DFT results

AlBN2 [P-6m2]; LDA; volume per atom 12 Å³/atom
SrTiO3 [R3m]; PBE; frequency of the lowest Γ-point optical mode (negative values denote imaginary frequencies) 107.4 cm⁻¹
C14 Laves phase NbFe2 [P63/mmc]; PBE; unit-cell parameter a 4.793 Å; c-axis length 7.834 Å; mass density 8.718 g/cm³; mean nearest-neighbour distance 2.525 Å; shortest Nb–neighbor distance in the first coordination shell 2.809 Å; maximum distance from Nb to its first-shell neighbors 2.938 Å; vs expt.: a = 4.82, c = 7.87 Å (MgZn2 type (C14))
Ti5Cr2N7 [C2/m], C2/m order with 38% unlike pairs; PBEsol; unit-cell parameter a 9.664 Å; cell parameter along the b axis 2.963 Å; c-axis length 8.851 Å; mass density 5.811 g/cm³; mean nearest-neighbour distance 2.052 Å; β (conventional cell) 95.56 °